Simulation summary

| formula | symmetry | theory | optical dielectric constant (real part, 633 nm) | imaginary permittivity ε″ at 633 nm |
|---|---|---|---|---|
| Au3Ag2Pd | P21/m | DFT-r2SCAN | -9.1 | 11 |